First-principles data

According to ωB97X-D3(BJ), the gas-phase reaction WCl5 + SiF(OSiH3)3 → WCl4F + SiCl(OSiH3)3 (second reactant: a molecular model of a fluoride; surface modeled: silica) has a reaction entropy at 298 K and 1 bar of 26.5 J/(mol K) and a zero-point contribution to the reaction enthalpy of -1.2 kJ/mol. According to ωB97X-D3(BJ), the gas-phase reaction SiCl3(CH2CH2CH3) + cyclo[NHSiH2NHSiH2] → SiCl2(CH2CH2CH3)(cyclo[NSiH2NHSiH2]) + HCl (second reactant: a molecular model of a silazane ring of two Si; surface modeled: silicon nitride) (remark: a structure keeps a stray imaginary mode) has a reaction entropy at 298 K and 1 bar of -22.7 J/(mol K) and a zero-point contribution to the reaction enthalpy of -8.7 kJ/mol. According to ωB97X-D3(BJ), the gas-phase ligand exchange Al(CH3)2Cl + SiH2Cl2 → Al(CH3)Cl2 + SiH2ClCH3 has a reaction entropy at 298 K and 1 bar of -2.2 J/(mol K) and a zero-point contribution to the reaction enthalpy of 3.3 kJ/mol. According to ωB97X-D3(BJ), gas-phase ligand exchange between TaF5 and Al(CH3)3 to form Ta(CH3)F4 and Al(CH3)2F has a reaction entropy at 298 K and 1 bar of 20.4 J/(mol K) and a zero-point contribution to the reaction enthalpy of 1.2 kJ/mol. According to ωB97X-D3(BJ), Ga(C2H5)3 + CH3OH → Ga(C2H5)2(CH3O) + C2H6 (gas-phase protonolysis) has a reaction entropy at 298 K and 1 bar of -7.5 J/(mol K) and a zero-point contribution to the reaction enthalpy of 2.9 kJ/mol. At the ωB97X-D3(BJ) level, the gas-phase protolysis Ni(CH2CHCH2)Cp + HCl → Ni(CH2CHCH2)Cl + CpH shows a reaction entropy at 298 K and 1 bar of 45.1 J/(mol K) and a zero-point contribution to the reaction enthalpy of 8.2 kJ/mol. According to ωB97X-D3(BJ) (ωB97X-V for some structures), the gas-phase oxidative addition MoCp(CO)(NO) + H2 → MoH2Cp(CO)(NO) (remark: a species has a lower, rearranged form; a species is a high-lying quintet, not what would really form) has a reaction entropy at 298 K and 1 bar of -86.2 J/(mol K) and a zero-point contribution to the reaction enthalpy of 4.4 kJ/mol. At the ωB97X-D3(BJ) level, the gas-phase reaction Ru(chd)(CO)2 + Si(CH3)(OSiH3)3 → Ru(Si(OSiH3)3)(CH3)(chd)(CO)2 (second reactant: a molecular model of a methyl; surface modeled: a low-k organosilicate; chd: 1,3-cyclohexadiene) shows a reaction entropy at 298 K and 1 bar of -208.7 J/(mol K) and a zero-point contribution to the reaction enthalpy of 7.9 kJ/mol. According to ωB97X-D3(BJ), the gas-phase abstraction Co(tmeda)Cl2 + H → Co(CH3N(CH2)CH2CH2N(CH3)CH3)Cl2 + H2 (tmeda: tetramethylethylenediamine) (remark: spin-contaminated) has a reaction entropy at 298 K and 1 bar of 9.7 J/(mol K) and a zero-point contribution to the reaction enthalpy of -5.8 kJ/mol. At the ωB97X-D3(BJ) level, the gas-phase oxidative addition RhCl(PF3) + SiH2Cl2 → Rh(SiH2Cl)Cl2(PF3) shows a reaction entropy at 298 K and 1 bar of -174.1 J/(mol K) and a zero-point contribution to the reaction enthalpy of 4.5 kJ/mol. According to ωB97X-D3(BJ), the gas-phase reaction WCl5 + B(OH)(OSiH3)2 → W(OB(OSiH3)2)Cl4 + HCl (second reactant: a molecular model of boron's hydroxyl; surface modeled: silica) has a reaction entropy at 298 K and 1 bar of -25.3 J/(mol K) and a zero-point contribution to the reaction enthalpy of -11.6 kJ/mol. According to ωB97X-D3(BJ), the abstraction reaction ScCl3 + H → ScCl2 + HCl in the gas phase has a reaction entropy at 298 K and 1 bar of 30.2 J/(mol K) and a zero-point contribution to the reaction enthalpy of 13.4 kJ/mol. According to ωB97X-D3(BJ), the gas-phase ligand exchange TiBr4 + AlCl3 → TiBr3Cl + AlBrCl2 has a reaction entropy at 298 K and 1 bar of 23.6 J/(mol K) and a zero-point contribution to the reaction enthalpy of 0.1 kJ/mol. According to ωB97X-D3(BJ), SiH3N(CH3)2 + CH3OH → SiH3OCH3 + HN(CH3)2 (gas-phase protonolysis) has a reaction entropy at 298 K and 1 bar of 2.6 J/(mol K) and a zero-point contribution to the reaction enthalpy of 2.8 kJ/mol. At the ωB97X-D3(BJ) level, the gas-phase abstraction Si(CH3)3(N(CH3)2) + H → Si(CH2)(CH3)2(N(CH3)2) + H2 shows a reaction entropy at 298 K and 1 bar of 23.6 J/(mol K) and a zero-point contribution to the reaction enthalpy of -9.3 kJ/mol. According to ωB97X-D3(BJ), the gas-phase reaction Hf(CH3O)(MeCp)2(CH3) + SiH3OH → Hf(OSiH3)(CH3O)(MeCp)(CH3) + MeCpH (second reactant: a molecular model of a lone silanol, in its smallest model; surface modeled: silica; MeCpH: 1-methylcyclopentadiene) has a reaction entropy at 298 K and 1 bar of 45.9 J/(mol K) and a zero-point contribution to the reaction enthalpy of -4.5 kJ/mol. At the ωB97X-D3(BJ) level, gas-phase ligand exchange between SnCl2 and Al(CH3)3 to form Sn(CH3)Cl and Al(CH3)2Cl shows a reaction entropy at 298 K and 1 bar of 10.1 J/(mol K) and a zero-point contribution to the reaction enthalpy of 1.8 kJ/mol. According to ωB97X-D3(BJ), the abstraction reaction SiH3Cl + H → SiH3 + HCl in the gas phase has a reaction entropy at 298 K and 1 bar of 38.5 J/(mol K) and a zero-point contribution to the reaction enthalpy of 4.5 kJ/mol. According to ωB97X-D3(BJ), the gas-phase formation of Ti(SiH3)Br3 and HBr from TiBr4 and SiH4 by silylation has a reaction entropy at 298 K and 1 bar of 23.3 J/(mol K) and a zero-point contribution to the reaction enthalpy of -3.9 kJ/mol. According to ωB97X-D3(BJ), the gas-phase reaction SiCl(CH3)3 + C6H5OH → Si(CH3)3(OC6H5) + HCl (second reactant: a molecular model of a phenolic hydroxyl; surface modeled: an oxidised carbon mask, or a resist) has a reaction entropy at 298 K and 1 bar of -26.5 J/(mol K) and a zero-point contribution to the reaction enthalpy of -11.0 kJ/mol. At the ωB97X-D3(BJ) level, the gas-phase formation of Rh(CH2CHCH2)2(SiCl3) and CH3CHCH2 from Rh(CH2CHCH2)3 and SiHCl3 by silylation shows a reaction entropy at 298 K and 1 bar of 11.9 J/(mol K) and a zero-point contribution to the reaction enthalpy of 2.0 kJ/mol. At the ωB97X-D3(BJ) level, the gas-phase addition RuO4 + NH3 → RuO2(NH2O)(OH) shows a reaction entropy at 298 K and 1 bar of -120.3 J/(mol K) and a zero-point contribution to the reaction enthalpy of 11.3 kJ/mol. According to ωB97X-D3(BJ), gas-phase ligand exchange between MoO2I2 and SiH2Cl2 to form MoO2ClI and SiH2ClI has a reaction entropy at 298 K and 1 bar of 14.3 J/(mol K) and a zero-point contribution to the reaction enthalpy of -0.5 kJ/mol. At the ωB97X-D3(BJ) level, the insertion reaction TiF4 + SiH2 → Ti(SiH2F)F3 in the gas phase shows a reaction entropy at 298 K and 1 bar of -124.2 J/(mol K) and a zero-point contribution to the reaction enthalpy of 14.8 kJ/mol. According to ωB97X-D3(BJ), gas-phase ligand exchange between BCl3 and SiH(CH3)3 to form BHCl2 and SiCl(CH3)3 has a reaction entropy at 298 K and 1 bar of 9.3 J/(mol K) and a zero-point contribution to the reaction enthalpy of 2.2 kJ/mol. At the ωB97X-D3(BJ) level, the gas-phase formation of RuO(SiH3)F3 and HF from RuOF4 and SiH4 by silylation (remark: a species has a lower, rearranged form) shows a reaction entropy at 298 K and 1 bar of 21.5 J/(mol K) and a zero-point contribution to the reaction enthalpy of 1.0 kJ/mol. At the ωB97X-D3(BJ) level, the gas-phase protolysis Cu(Me-amd) + HCOOH → Cu(HCOO) + HMe-amd (HMe-amd: N,N'-dimethylacetamidine, Me-amd: N,N'-dimethylacetamidinate) shows a reaction entropy at 298 K and 1 bar of 2.9 J/(mol K) and a zero-point contribution to the reaction enthalpy of 2.2 kJ/mol. At the ωB97X-D3(BJ) level, the gas-phase reaction Si(CH3)3(N(CH3)2) + Si(OCH3)(OSiH3)3 → Si(CH3)3(OCH3) + Si(OSiH3)3(N(CH3)2) (second reactant: a molecular model of a methoxy group; surface modeled: silica) shows a reaction entropy at 298 K and 1 bar of -5.7 J/(mol K) and a zero-point contribution to the reaction enthalpy of 0.3 kJ/mol. According to ωB97X-D3(BJ), gas-phase ligand exchange between MoI4 and BH3 to form MoHI3 and BH2I has a reaction entropy at 298 K and 1 bar of 39.3 J/(mol K) and a zero-point contribution to the reaction enthalpy of -0.4 kJ/mol. At the ωB97X-D3(BJ) level, gas-phase ligand exchange between InCl3 and Al(C2H5)3 to form In(C2H5)Cl2 and Al(C2H5)2Cl shows a reaction entropy at 298 K and 1 bar of 16.7 J/(mol K) and a zero-point contribution to the reaction enthalpy of 3.5 kJ/mol. At the ωB97X-D3(BJ) level, the gas-phase formation of Sc(SiHCl2)Br2 and HBr from ScBr3 and SiH2Cl2 by silylation shows a reaction entropy at 298 K and 1 bar of -2.6 J/(mol K) and a zero-point contribution to the reaction enthalpy of -7.9 kJ/mol. According to ωB97X-D3(BJ), the gas-phase oxidative addition RhCp(CO) + HI → RhHCpI(CO) has a reaction entropy at 298 K and 1 bar of -154.3 J/(mol K) and a zero-point contribution to the reaction enthalpy of 15.4 kJ/mol.